With r²SCAN+U, we obtain for Cu2MgV2O8 (space group P2_1/c) an average Bader volume of Cu of 10.3 Å³, an average Bader volume of Mg of 4.8 Å³, an average Bader volume of V of 7.4 Å³ and an average Bader volume of O of 14.3 Å³. Calculations on Cs3UCl6 (space group P2_1/c) with r²SCAN+U shifted to the HSE06 gap yield a long-wavelength index of refraction of 1.63, an electronic part of the relative permittivity (εel) of 2.65, a n at 589 nm of 1.66, a long-wavelength refractive-index anisotropy of 0.006, a Δn(589 nm) of 0.007 and a Vd of 20. Calculations on TiV5Ru6 (space group Immm) with r2SCAN yield an electronic DOS at the Fermi energy of 0.86 per eV per atom. With r2SCAN, we obtain for YRuP (space group Pnma) a calculated bandgap energy of 0.00 eV. Calculations on Zr2Si2SeS (space group P4mm) with HSE06 yield a calculated bandgap energy of 0.00 eV. Calculations on SrEuH2Br2 (space group P4mm) with r2SCAN yield a dNN(Eu–H) of 2.48 angstrom, a dNN(Sr–H) of 2.51 angstrom, a dNN(Eu–Br) of 3.17 angstrom and a dNN(Sr–Br) of 3.19 angstrom. With r2SCAN, we obtain for La2YZn2Ga2 (space group R-3m) a dNN(Zn–Ga) of 2.53 angstrom, a shortest La–La bond length of 3.12 angstrom and a dNN(Y–Zn) of 3.14 angstrom. Calculations on Ca2GdO3 (space group P-3m1) with r2SCAN yield a fractional change in magnetic moment per fractional change in volume of 0.06 and a bulk modulus (K) of 128 GPa.